Pt3Ni2Al (Cmmm), (010) surface, 5.8 Å film by DFT (PBEsol) => mean distance to the nearest neighbour 2.567 Å, distance between the film's outermost nuclei 3.913 Å, shortest distance between two atoms 2.547 Å
AuTlS2 (P4/mbm, tetragonal), (100) face, 14.8-Å-thick slab by HSE06 hybrid DFT => mean distance to the nearest neighbour 2.588 Å, distance between the film's outermost nuclei 13.59 Å, shortest distance between two atoms 2.348 Å
LaYGa2Al2 (P-3m1, trigonal), (11-20) face, 8.6-Å-thick slab by r2SCAN meta-GGA => mean distance to the nearest neighbour 2.713 Å, distance between the film's outermost nuclei 6.664 Å, shortest distance between two atoms 2.468 Å
cesium dibromoiodide (R-3m, rhombohedral), (11-20) face, 6.4-Å-thick slab by HSE06 hybrid DFT => mean distance to the nearest neighbour 2.955 Å, distance between the film's outermost nuclei 3.867 Å, shortest distance between two atoms 2.708 Å